First-principles data

Within r²SCAN, CaPt3ZnAl (P2/m) is found to have a density of states within about 0.2 eV of the Fermi level of 0.336 states/eV per atom.
V2WSi6 (C222) was studied in r²SCAN, where its volume equals 12.8 Å³/atom.